DFT results

At the r2SCAN level, Sr2Pt2GaAl (space group Ibam) shows a V_zz(Pt) of 6.26 ×10²¹ V/m² and an electric field gradient asymmetry η at the platinum nucleus of 0.11.

At the r2SCAN level, CuIrSc3 (space group Cmcm) shows a V_zz(Ir) of 0.77 ×10²¹ V/m², an electric field gradient asymmetry η at the iridium nucleus of 0.45, a magnitude of the Ir quadrupole coupling constant of 15.1 MHz and a maximum iridium nuclear quadrupole resonance (NQR) frequency of 7.83 MHz.

At the r2SCAN+rVV10 level, Cu2HgGeTeSe3 (space group Cm) shows a V_zz(Hg) of 7.79 ×10²¹ V/m² and an electric field gradient asymmetry η at the mercury nucleus of 0.83.

According to r2SCAN, InAu2Ba2 (space group C2/c) has a V_zz(Au) of 34.0 ×10²¹ V/m² and an electric field gradient asymmetry η at the gold nucleus of 0.26.

At the r2SCAN+rVV10 level, VAuK2S4 (space group Fddd) shows a V_zz(Au) of -15.5 ×10²¹ V/m² and an electric field gradient asymmetry η at the gold nucleus of 0.15.

At the r2SCAN level, TiPt4Zn2Ga (space group P4/mmm) shows a V_zz(Pt) of -13.5 ×10²¹ V/m² and an electric field gradient asymmetry η at the platinum nucleus of 0.46.

At the r2SCAN level, TiPdPtCu (space group I-4m2) shows a V_zz(Pt) of 4.73 ×10²¹ V/m² and an electric field gradient asymmetry η at the platinum nucleus of 0.00.

According to r2SCAN, AuAgO2 (space group I4122) has a V_zz(Au) of 19.0 ×10²¹ V/m², an electric field gradient asymmetry η at the gold nucleus of 0.41, a magnitude of the Au quadrupole coupling constant of 252 MHz and a maximum gold nuclear quadrupole resonance (NQR) frequency of 129 MHz.

At the r2SCAN level, Ca3PtAu3 (space group C2/m) shows a V_zz(Pt) of 13.2 ×10²¹ V/m² and an electric field gradient asymmetry η at the platinum nucleus of 0.91.

At the r2SCAN+U+rVV10 level, HgCuRb2Br6 (space group P21/c) shows a V_zz(Hg) of -40.0 ×10²¹ V/m², an electric field gradient asymmetry η at the mercury nucleus of 0.09, a magnitude of the Hg quadrupole coupling constant of 375 MHz and a maximum mercury nuclear quadrupole resonance (NQR) frequency of 188 MHz.

According to r2SCAN+rVV10, AuAsTe (space group Ima2) has a V_zz(Au) of 29.8 ×10²¹ V/m², an electric field gradient asymmetry η at the gold nucleus of 0.25, a magnitude of the Au quadrupole coupling constant of 394 MHz and a maximum gold nuclear quadrupole resonance (NQR) frequency of 199 MHz.

At the r2SCAN level, ZnPtTi (space group P63/mmc) shows a V_zz(Pt) of 23.3 ×10²¹ V/m² and an electric field gradient asymmetry η at the platinum nucleus of 0.00.

According to r2SCAN, Ag8Au2Ga (space group C2/m) has a V_zz(Au) of 2.80 ×10²¹ V/m², an electric field gradient asymmetry η at the gold nucleus of 0.57, a magnitude of the Au quadrupole coupling constant of 37.0 MHz and a maximum gold nuclear quadrupole resonance (NQR) frequency of 19.5 MHz.

According to r2SCAN, SrAu2Sn2 (space group C2/m) has a V_zz(Au) of 7.75 ×10²¹ V/m² and an electric field gradient asymmetry η at the gold nucleus of 0.99.

According to r2SCAN, MnPt2Au (space group I4/mmm) has a V_zz(Pt) of 4.76 ×10²¹ V/m² and an electric field gradient asymmetry η at the platinum nucleus of 0.00.

According to r2SCAN+rVV10, RhBa2 (space group C2/m) has a V_zz(Rh) of -6.03 ×10²¹ V/m² and an electric field gradient asymmetry η at the rhodium nucleus of 0.32.